Simulation summary

PET-OMat-S (machine-learned potential) run on KMnSe2 (I-4m2), on the lattice of KMnTe2 (remark: without LO-TO splitting) finished: highest Γ-point phonon frequency = 194 1/cm
SevenNet-l3i5 (machine-learned potential) run on NbZrF6 (Fm-3m), on the lattice of TiNbF6 (remark: without LO-TO splitting) finished: highest Γ-point phonon frequency = 734 1/cm
DFT-r2SCAN run on CaNaRb2F6 (Fm-3m), at 6 GPa (remark: without LO-TO splitting) finished: highest Γ-point phonon frequency = 498 1/cm
DFT (LDA) run on In4P3Sb (Amm2) (remark: without LO-TO splitting) finished: highest Γ-point phonon frequency = 315 1/cm